| compound | space group | case | functional | remark | result |
|---|---|---|---|---|---|
| bare TiO<sub>2</sub> anatase (101) surface | - | surface O atom (bonded to 2 Ti, and to Al of the adsorbate; level with the adsorbate-free surface's top heavy atom) beside intact adsorbed AlMe2Cl, coverage 0.86 per nm² | r2SCAN+rVV10 | - | minimum bond distance r<sub>min</sub>(O–Ti) 1.91 angstrom; O-Ti bond length (max) 1.97 angstrom; surface–adsorbate O–Al bond length 1.84 angstrom |
| near-interfacial V_O in an amorphous La<sub>2</sub>O<sub>3</sub>/HfO<sub>2</sub> bilayer, both layers amorphous | - | 0.4 Å into the amorphous La2O3 from interface 2, at a site bonded to 1 Hf + 3 La | HISS | one site in one model; the glass itself may hold the carrier; the same calculation in HSE06 missed its lab check | +1/0 CTL referenced to the VBM of amorphous La<sub>2</sub>O<sub>3</sub> 4.36 eV |
| Al diffusion along the symmetrical [1-10] tilt boundary (Σ = 3, (111) boundary plane) in face-centred cubic Rh | - | - | RPBE | the same calculation in r2SCAN missed its lab check | migration energy of the substitutional aluminum–rhodium vacancy complex along [1-10] 1.58 eV; migration energy of the substitutional aluminum–rhodium vacancy complex along [11-2] 1.58 eV |
| amorphous mixed oxide of indium, gallium and zinc in the atomic proportions 3:1:2 | - | hydroxyl's O at interstitial H (charge -1; with two electrons trapped on metals) | HSE06 ΔSCF on r2SCAN geometries | a learned potential made the glass; most sites may ionize in a larger cell; some sites aren't minima in HSE06; some sites include a lasting rearrangement of the glass; most sites are probably less stable than at charge +1 | 1σ spread of the O 1s core-level binding-energy shift over 28 sites 0.48 eV |
| TeO<sub>2</sub> with an amorphous structure | - | reaction Te-O + NH3 → Te-NH2 + H-O of one molecule with one Te-O bond, at one 1.95 Å bond picked for a low transition state, with the attacked Te bonded to 4 O, and the leaving O to 2 Te at an angle of 134° to the bond | PBE0-D3(BJ) on r2SCAN+rVV10 geometries | not checked against measurements; a learned potential made the glass | energy of the pre-reaction complex relative to the gas-phase molecule and the bare glass 0.03 eV |
| monoclinic hafnia | P2<sub>1</sub>/c, monoclinic | O self-interstitial next to substitutional W on the Hf site, charge -1, spin 1/2, about C1 symmetry, nucleus: Hf with 8 O at 2.06 to 2.44 Å, 3.4 Å from the atom with the most spin | PBEsol on HSE06 geometries | - | net spin within the atom's Voronoi cell 0.006 electrons |
| SiH4 adsorbed on Si-terminated NbSi2(10-12) precovered with 7.8 CH3 per nm² | - | 1.53 nm² cell | RPBE//rev-vdW-DF2 | the same calculation in rev-vdW-DF2 missed its lab check on clean surfaces; the surface itself rearranges; the layer rearranges into a higher form than its reference, and a lower one may exist; an adsorbed state may be short-lived; may include a further rebuilding of the surface | adsorption energy difference from the bare surface (positive if weaker) 0.84 eV |
| Ge dangling bond with three Ge back-bonds in the near-interface region of Ge(001) covered by Al<sub>2</sub>O<sub>3</sub> | - | 0.7 Å into the Ge from interface 1, the upper (001) face of Ge against Al2O3, total charge 0, reaction: Ge-H + H2O → Ge-OH + H2 | r2SCAN+rVV10 | one path at one site in one model; an end point may not be fully relaxed; more than one step, with one saddle converged; not checked against measurements | E<sub>TS</sub> − [E(neutral passivated site) + E(H<sub>2</sub>O, gas)] 1.14 eV |
| 4H-silicon carbide | - | substitutional Mg on the Si site next to substitutional B on the C site, 4H polytype, charge 0, spin 1/2, on the hexagonal site of Si and the quasi-cubic site of C, about C1 symmetry, nucleus: C with 4 Si at 1.88 to 1.89 Å, 2.9 Å from the atom with the most spin | r2SCAN on HSE06 geometries | this charge is never the stable one | net spin within the atom's Voronoi cell 0.057 electrons |
| breaking of the Ta-O bond in a cluster model of Ta<sub>2</sub>O<sub>5</sub>, TaO(OH)<sub>2</sub>-OTaO(OH)<sub>2</sub>, on reaction with HF in the aqueous phase | - | 6 further explicit waters, etchant at 1 mol/L, a path on which the metal first binds the new group | ωB97M-V/SMD//B3LYP-D4 | this method missed its lab check; the metal has fewer neighbors than in many solids, so may react far more easily than its film; the metal may hold too few waters; ωB97M-V's barriers on metals are below measured ones; forms with a further bridge, which can be much lower, were left out | Gibbs energy of activation at 25 °C taken as the largest increase from the reactants or any preceding minimum 62.6 kJ mol⁻¹; decadic logarithm of the Eyring–Polanyi rate per bond in s⁻¹ at 25 °C with etchant at 1 mol dm⁻³ 1.8 |
| beta-gallium(III) oxide | - | C interstitial | hybrid DFT (HSE06) | a lower state may be missing; a charge may not be stable; this method missed its lab check on levels | zero-phonon transition energy for hole capture by the q = -1 defect 3.64 eV; reorganisation energy λ for hole capture by a centre of charge -1 1.66 eV; average phonon energy for hole capture in charge state -1 72 meV; classical activation barrier to radiationless hole capture at a centre of charge -1 0.59 eV; free-to-bound emission peak (radiative hole capture, initial q = -1) 1.98 eV; PL FWHM (300 K, hole capture, initial charge -1) 0.87 eV |
| Ge dangling bond (backed by three Si) with added F near the interface of SiO2 on relaxed Si0.75Ge0.25(001) | - | 0.6 Å into the Si0.75Ge0.25 from interface 2 | HISS | one site in one model; shallow levels aren't counted; a lower structure may be missing | stable charge state q for E<sub>F</sub> anywhere in the Si<sub>0.75</sub>Ge<sub>0.25</sub> band gap 0.00 e |